{"compound": "trigonal ScCsTeSe", "space_group": "P-3m1", "method": "r2SCAN+rVV10", "energy of formation [eV/atom]": -1.65}
{"compound": "tetragonal Zr5U4C9", "space_group": "I4/mmm", "method": "r²SCAN", "shear modulus [GPa]": 112, "Young's modulus [GPa]": 285}
{"compound": "rhombohedral Ba2Cs2Te3", "space_group": "R-3m", "method": "r2SCAN+rVV10", "volume [Å³/atom]": 47.1}
{"compound": "PdCu8Sn3", "space_group": "Cmcm", "method": "r²SCAN", "volume [Å³/atom]": 14.3}
{"compound": "N2O4", "space_group": "P21/c", "method": "r2SCAN+rVV10", "calculated band gap [eV]": 2.94}
{"compound": "tetragonal GaFe14Si", "space_group": "P4/mmm", "method": "r²SCAN", "calculated band gap [eV]": 0.00}
{"compound": "monoclinic Mo4W5Ta3", "space_group": "C2/m", "method": "GGA-PBEsol", "net moment [μB/atom]": 0.00}
{"compound": "orthorhombic NbHfBC", "space_group": "Cmcm", "method": "r²SCAN", "energy of formation [eV/atom]": -0.90}
{"compound": "orthorhombic GaSiAs", "space_group": "Imm2", "method": "r²SCAN", "shear modulus [GPa]": 54, "Young's modulus [GPa]": 132}
{"compound": "cubic Ga3CuNi4", "space_group": "Im-3m", "method": "r²SCAN", "volume [Å³/atom]": 11.6}
{"compound": "inverse trirutile Cr2WO6", "space_group": "P42/mnm", "system": "(110) surface", "method": "r²SCAN", "ionization energy [eV]": 6.50}
{"compound": "Tl7Pb15Bi5O", "space_group": "R3m", "system": "(10-17) surface", "method": "r2SCAN+rVV10", "surface energy [J/m2]": 0.47}
{"compound": "monoclinic Ga2InTe3", "space_group": "C2/m", "method": "r2SCAN+rVV10", "density [g/cm³]": 5.19, "energy above competing phases [meV/atom]": 13, "cohesive energy [eV/atom]": 3.10}
{"compound": "rhombohedral In3Se4", "space_group": "R-3m", "method": "r2SCAN+rVV10", "shear modulus [GPa]": 20, "Young's modulus [GPa]": 51}
{"compound": "tetragonal Cr2Sc2Ba3As2O5", "space_group": "I4/mmm", "system": "V(O)[0]", "method": "r²SCAN", "change of the net moment by a vacancy [μB]": 0.04}
{"compound": "In3AsSe6", "space_group": "P-1", "method": "r2SCAN+rVV10", "binding energy of a hydrogen-like acceptor [meV]": 52.6, "orbital radius of a hydrogen-like acceptor [Å]": 8.0, "binding energy of a hydrogen-like donor [meV]": 17.2, "orbital radius of a hydrogen-like donor [Å]": 25.7, "static permittivity that screens a point charge": 16.3}
{"compound": "Be2Sn3Se3S3Br4", "space_group": "P2/m", "method": "r²SCAN", "density [g/cm³]": 3.67, "energy above competing phases [meV/atom]": 35, "cohesive energy [eV/atom]": 3.32}
{"compound": "tetragonal MgAs2O4", "space_group": "P42/mbc", "method": "r²SCAN", "calculated band gap [eV]": 3.36}
{"compound": "orthorhombic MgLi6Te4", "space_group": "Cmcm", "method": "r2SCAN+rVV10", "mean electron mass [m_e]": 0.37}
{"compound": "tetragonal SnPa2O6", "space_group": "I4/mmm", "method": "r²SCAN", "net moment [μB/atom]": 0.00}
{"compound": "cubic CoFeSb", "space_group": "F-43m", "method": "r²SCAN", "energy of formation [eV/atom]": -0.03}
{"compound": "tetragonal LaNaSe2", "space_group": "I41/amd", "method": "DD-r2SCANH with spin-orbit coupling", "excess of the least direct gap over the band gap by DD-r2SCANH [eV]": 0.00}
{"compound": "BiVO5", "space_group": "C2/c", "method": "r2SCAN+U", "density [g/cm³]": 5.14, "energy above competing phases [meV/atom]": 178}
{"compound": "orthorhombic niobium(III) bromide", "space_group": "Pmmn", "method": "r2SCAN+rVV10", "calculated least direct gap [eV]": 0.55}